crystal  space group  system  measured  method  calculated direct band gap [eV]
geikielite (MgO3Ti)  R-3  -  band gap 3.7 eV (geikielite)  r2SCANh  4.926
Hf3O8Zr  Amm2  +1% axial strain in the [001] direction  -  optB88-vdW  4.526
cubic LaAlO3  Pm-3m  +3% uniaxial strain along [001]  unstrained LaAlO3 (perovskite, R-3c): band gap 5.6 eV  GW (G₀W₀@PBE)  4.598
H6Mg2Os  Fm-3m  -  -  DFT (r2SCAN)  3.782
GeO6SiSn  P1  biaxially strained by -1.5% in the (001) plane  -  DFT (r2SCAN)  3.846
CLi  Immm  -  -  hybrid DFT (HSE06)  4.583
InN2Sc  P3m1  -  -  GW (G₀W₀@PBE)  1.954
Ge3Si  P3m1  -2.25% biaxial strain in the (0001) plane  -  B3PW91  1.383